| crystal | case | theory | remark | quadrupole coupling C_Q of ¹⁷O [MHz] |
|---|---|---|---|---|
| amorphous InGaZnO<sub>4</sub> quenched at 270 K/ps | O atom (bonded to 1 In and 2 Ga; 3.69 Å from the defect) at an O vacancy holding one H (charge -1; as H on metal; the missing O was bonded to 1 In, 1 Ga and 2 Zn; nearest metals Ga at 1.9 Å, Zn at 2.4 Å, Zn at 2.5 Å, In at 2.9 Å and Ga at 3.4 Å) | HSE06 on r2SCAN geometries | such values missed their lab check; a learned potential made the glass; it may ionize in a larger cell; metals trap two of the electrons, and in HSE06 such forms are almost never as stable as charge +1 | 5.63 |